Calculations on ZnCo2Nb2 (space group Immm) with r2SCAN meta-GGA yield a total magnetic moment per atom of 0.0 Bohr magnetons per atom.
Calculations on Sr5V3O13 (space group P63/m) with r2SCAN meta-GGA yield a total magnetic moment per atom of 0.0 Bohr magnetons per atom.